Simulation summary

compound & symmetry & functional & result \\
\hline
AgInHfS4 & P4122 & r2SCAN+rVV10 & volume 22.1 Å³ per atom \\
Na₃Ga₃(TeO₆)(AsO₄)₂ & P321 & PBEsol & density 4.36 g/cm³; energy above competing phases -6 meV/atom \\